Computed values

With r2SCAN meta-GGA, we obtain for WGe$_{2}$ (tungsten digermanide) (space group I4/mmm) a mean atomic volume of 15.1 Å^3/atom.
With r2SCAN meta-GGA, we obtain for the (001) surface of DyMgSi (space group Pnma) a work function of 3.66 eV.
Calculations on β-Y2Si2O7 (space group C2/m) with r2SCAN meta-GGA yield an enthalpy of formation of -3.50 eV per atom.
With DFT (PBEsol), we obtain for Pt$_{2}$SnSb (space group P-6m2) a mean atomic volume of 20.3 Å^3/atom.